The reaction Ga-O + H2 → Ga-H + H-O of one molecule with one Ga-O bond in glassy Ga2O3 (at one 1.79 Å bond picked for a low transition state, with the attacked Ga bonded to 4 O, and the leaving O to 2 Ga at an angle of 103° to the bond) was studied in r²SCAN+rVV10 (remark: this method missed its lab check on reaction energies; a learned potential made the glass; other bonds change too; the search is unsure in glasses with a metal; reducing the cations instead may be far more favourable; includes a lasting rearrangement of the glass), where its E(product) − E(empty glass) − E(free molecule) equals -0.29 eV.
The etch step (*N)(*O)2Si(NH2) + H2O(g) → (*O)2Si(NH2)(OH) + *NH (H2O breaking the Si-N back bond) on amorphous Si2N2O surface bearing 1.7 NH2 groups, 3.4 OH groups and 3.4 NH groups per square nanometer (at the Si that starts bonded to O at 1.63, O at 1.64, N at 1.71 and N at 1.72 Å, whose 1.72 Å bond breaks, 1.18 nm² cell) was studied in RPBE//r²SCAN+rVV10 (remark: not checked against measurements; its edge-sharing tetrahedra may be unusually reactive; one patch of a glass that a learned potential made; one site of one small amorphous model; the surface is metastable, as it has a lower form), where its E(product) − E(separated reactants) equals 0.53 eV.
the reaction Al(acac)I2* → AlI2* + acac* on Al/Cu-terminated η2-CuAl(001) (axes b < c < a) (acac: acetylacetonate) was studied in optB88-vdW//rev-vdW-DF2 (remark: this method puts whole depositions too far uphill), where its ΔrE for separately adsorbed species equals 0.57 eV.
ring-opening reaction of cyclo[C(O)CCHCHCHCCHCH]* to adsorbed CHCHCCHCHCHCCO over Rh(100) was studied in optB88-vdW//rev-vdW-DF2 (remark: not checked against measurements), where its ΔrE for separately adsorbed species equals -1.12 eV.
dissociation of adsorbed CH3CCH2 into CH3CCH* and H* on Al-terminated Ni2Al3(10-11) was studied in RPBE//rev-vdW-DF2 (remark: not checked against measurements), where its ΔrE for separately adsorbed species equals -0.36 eV.
Within RPBE//rev-vdW-DF2, the reaction SiCl3N(C(CH3)(NCH(CH3)2))(CH(CH3)2)* → SiCl2N(C(CH3)(NCH(CH3)2))(CH(CH3)2)* + Cl* on Ni/Si-terminated NiSi(010) (axes b < a < c) (remark: not checked against measurements; a lower, chelated state may have been missed; may include a sideways shift of the top layer, which this method favours) is found to have a ΔrE for separately adsorbed species of -0.62 eV.
Within RPBE//rev-vdW-DF2, the reaction IrCp(CO)2* + O* → Ir(CO)2* + cyclo[CH(O)CHCHCHCH]* on Ir(100) (remark: this method puts whole depositions too far uphill; an adsorbate's ring lies on the surface, and has nearly left its metal) is found to have a ΔrE for separately adsorbed species of -0.06 eV.
Within RPBE//r²SCAN+rVV10, the etch step (*Si)2(*SiH)SnH + H(g) → (*Si)2SnH2 + *SiH• (H• breaking the Sn-Si dimer bond, from the Sn side; Sn in place of the reacting Si atom) on (100) silicon with a 2×1 dimer reconstruction and every dimer atom singly H-terminated (1.18 nm² cell) (remark: not checked against measurements) is found to have an E(product) − E(separated reactants) of -0.78 eV.
PtO(acac)(a) → PtO(a) + acac(a) on platinum(111) (acac: acetylacetonate) was studied in rev-vdW-DF2 (remark: this method puts whole depositions too far uphill), where its ΔrE for separately adsorbed species equals 0.45 eV.
Within optB88-vdW//rev-vdW-DF2, SiHCl3(ads) → SiHCl2(ads) + Cl(ads) on Si-terminated CoSi2(111), PF3-precovered at 1.8 nm⁻² (1.12 nm² cell) (remark: not checked against measurements) is found to have a ΔrE for separately adsorbed species of -0.48 eV.
the reaction SiH2Cl2* → SiHCl2* + H* on Si-terminated Mo3Si(110) precovered with 3.7 PF3 per nm² (1.35 nm² cell) was studied in RPBE//rev-vdW-DF2 (remark: not checked against measurements; the layer rearranges into a higher form than its reference, and a lower one may exist; an adsorbed state may be short-lived), where its ΔrE for separately adsorbed species equals -0.19 eV.
Within r²SCAN+rVV10, the reaction Ge-O + HBr → Ge-Br + H-O of one molecule with one Ge-O bond in glassy GeO2 (at one 1.75 Å bond picked for a low transition state, with the attacked Ge bonded to 4 O, and the leaving O to 2 Ge at an angle of 127° to the bond) (remark: this method missed its lab check on reaction energies; a learned potential made the glass) is found to have an E(product) − E(empty glass) − E(free molecule) of -0.90 eV.
the reaction NH2* + O* → NH* + OH* on Al/Cu-terminated θ-CuAl2(101) was studied in RPBE//rev-vdW-DF2 (remark: not checked against measurements), where its ΔrE for separately adsorbed species equals 0.46 eV.
the reaction Zr(cyclo[C(CH3)CHCCHCH])(MeCp)* → Zr(MeCp)* + cyclo[C(CH3)CHCCHCH]* on Al-terminated D023-ZrAl3(110) was studied in RPBE//rev-vdW-DF2 (remark: this method puts whole depositions too far uphill; an adsorbate's ring lies on the surface, and has nearly left its metal), where its ΔrE for separately adsorbed species equals -0.12 eV.
Within rev-vdW-DF2 on r²SCAN+rVV10 geometries, the reaction Si-O + NH3 → Si-NH2 + H-O of one molecule with one Si-O bond in glassy Y2Si2O7 (at one 1.65 Å bond picked for a low product, with the attacked Si bonded to 4 O, and the leaving O to 1 Si and 2 Y at angles of 92° and 122° to the bond) (remark: the same calculation in r2SCAN+rVV10 missed its lab check on reaction energies; a learned potential made the glass; other bonds change too; the search is unsure in glasses with a metal) is found to have an E(product) − E(empty glass) − E(free molecule) of 0.16 eV.
Within optB88-vdW//rev-vdW-DF2, the reaction MoCl4* + Si* → MoCl3* + SiCl* on Si-terminated Mo5Si3(110) (remark: this method puts whole depositions too far uphill; a bond is so stretched that an adsorbate may be little more than its pieces) is found to have a ΔrE for separately adsorbed species of -1.30 eV.
Within rev-vdW-DF2//r²SCAN+rVV10, the reaction O-H* + Al(acac)3 → O-Al(acac)2* + Hacac (first ligand exchange) on hydroxylated α-Al2O3(0001), with 15.3 bridging OH per nm² (1.37 nm² cell) (remark: not checked against measurements) is found to have an energy of the separated products relative to the separated reactants for the best site identified of -0.19 eV.
Within RPBE//rev-vdW-DF2, CH3OH* → CH3O* + H* on Mo(110) already carrying 5.3 × 10¹⁴ Cl adatoms/cm² (1.12 nm² cell) (remark: not checked against measurements) is found to have a ΔrE for separately adsorbed species of -0.88 eV.
Within r²SCAN+rVV10//rev-vdW-DF2, Si2H6* → SiH3SiH2* + H* on Ru(10-15) already carrying 8.9 × 10¹⁴ O adatoms/cm² (1.35 nm² cell) (remark: not checked against measurements; it may split as it lands; the layer rearranges into a higher form than its reference, and a lower one may exist; an adsorbate has partly split; an adsorbed state may be short-lived; the search may have missed a lower arrangement of the layer) is found to have a ΔrE for separately adsorbed species of -1.41 eV.
Within RPBE//rev-vdW-DF2, the reaction COOH* → CO2* + H* on Si-terminated HfSi(210) (axes b < c < a) (remark: not checked against measurements) is found to have a ΔrE for separately adsorbed species of -0.71 eV.
The etch step (*Ge)GeF3 + H(g) → *Ge• + GeHF3(g) (H• breaking the last Ge-Ge back bond; once the site has reacted with 2 F2) on Si0.5Ge0.5(100)-(2×1), with one F on each dimer atom (1.22 nm² cell) was studied in HSE06-D3(BJ)//r²SCAN+rVV10 with a ωB97M-V cluster correction (remark: not checked against measurements; one random arrangement of the alloy), where its energy of the separated products relative to the separated reactants equals -1.19 eV.
Within rev-vdW-DF2, the breakdown of the cyclopentadienyl complex Hf(N(CH3)2)2(Cp) into Hf(N(CH3)2)(Cp) and N(CH3)2 (all adsorbed) on the hafnium/nitrogen-terminated (100) face of HfN (remark: this method puts whole depositions too far uphill) is found to have a ΔrE for separately adsorbed species of 0.09 eV.
Within r²SCAN+rVV10//rev-vdW-DF2, *SiH2I → *SiHI + *H on the Si/Ti-terminated Ti5Si3(0001) facet (remark: not checked against measurements; run without spin, with rev-vdW-DF2's change with spin added; the program warned about an electronic state) is found to have a ΔrE for separately adsorbed species of -0.86 eV.
Within RPBE//r²SCAN+rVV10, the ligand transfer F* + Al(C2H5)3 → C2H5* + AlF(C2H5)2, which hands C2H5 to a top Sc atom (originally bonded to 5 F) on 5-fold site on the ScF3(100) surface (1.62 nm² cell) (remark: not checked against measurements; the product has a lower form) is found to have an energy of the separated products relative to the separated reactants of 1.42 eV and an E_des of the gaseous product of 0.56 eV.